First-principles data

K2SiSb2 (Ibam)
functional: r2SCAN+rVV10
static dielectric constant κ: 10.6

KScTe2 (R-3m)
functional: r2SCAN
static dielectric constant κ: 14.1

CdLu2S4 thiospinel
functional: r2SCAN+rVV10
static dielectric constant κ: 12.6

LiZr2N3 (lithium zirconium nitride) (Immm, orthorhombic)
functional: r2SCAN
static dielectric constant κ: 55.6